DFT (r2SCAN) run on Li5BiO5 (lithium bismuth oxide) [C2/m] finished: r2SCAN-calculated ε_inf = 3.56
DFT (r2SCAN) run on CN2Pb3S2 [C2/m] finished: r2SCAN-calculated ε_inf = 8.60
DFT (r2SCAN) run on K4O18Si3Ta4 [P-43m] finished: r2SCAN-calculated ε_inf = 3.56
DFT (r2SCAN) run on NaBiZn2Te4 (sodium bismuth zinc telluride) [P-3m1] finished: r2SCAN-calculated ε_inf = 10.07
DFT (r2SCAN) run on LuPaO4 (lutetium protactinium oxide) [R-3m] finished: r2SCAN-calculated ε_inf = 4.97
DFT (r2SCAN) run on Na2LiNbS4 (sodium lithium niobium sulfide) [I-4] finished: r2SCAN-calculated ε_inf = 3.82
DFT (r2SCAN) run on rhombohedral GaLaO3 finished: r2SCAN-calculated ε_inf = 4.63
DFT (r2SCAN) run on Li2HgCl4 (lithium mercury chloride) [I-42m] finished: r2SCAN-calculated ε_inf = 2.98
DFT (r2SCAN) run on Tl2SrSe2 [R-3m] finished: r2SCAN-calculated ε_inf = 7.39
DFT (r2SCAN) run on CaWN3 (calcium tungsten nitride) [P1] finished: r2SCAN-calculated ε_inf = 7.71
DFT (r2SCAN) run on Cu2AlRhO4 (copper aluminum rhodium oxide) [P2/m] finished: r2SCAN-calculated ε_inf = 7.05
DFT (r2SCAN) run on GaO6SbSr2 [I4/m] finished: r2SCAN-calculated ε_inf = 3.98
DFT (r2SCAN) run on Sc2O3 (scandium oxide) [R-3c] finished: r2SCAN-calculated ε_inf = 4.39; vs lab value: Sc2O3 (Ia-3): electronic permittivity = 4 (from n squared)
DFT (r2SCAN) run on NaCuTe (sodium copper telluride) [P4/nmm] finished: r2SCAN-calculated ε_inf = 7.50
DFT (r2SCAN) run on LiSmS2 [R-3m] finished: r2SCAN-calculated ε_inf = 5.55
DFT (r2SCAN) run on BrCl2K [Pa-3] finished: r2SCAN-calculated ε_inf = 3.05